Computed values

## the aqueous oxidation of the Si-H bond of SiF3-H by H2O2 with HCl, 3 further explicit waters, etchant at 1 mol/L, its parts already together, multistep oxidation
ωB97M-V/SMD//B3LYP-D4 results
remark: this method missed its lab check
electronic energy of the entrance-channel complex relative to the separated-reactant asymptote: -19.7 kJ mol⁻¹
ΔE_elec of TS1 (Si–O formation, H transfer) vs. separated reactants: -5.8 kJ mol⁻¹
E_elec rel. to isolated reactants (INT, adduct): -16.5 kJ mol⁻¹
electronic energy of the second transition state relative to the separated reactants (Si-O forms, H-O forms, Si-H breaks, O-O breaks and H transfer): 46.7 kJ/mol
relative electronic energy of the product complex (separated reactants set to zero): -494.0 kJ mol⁻¹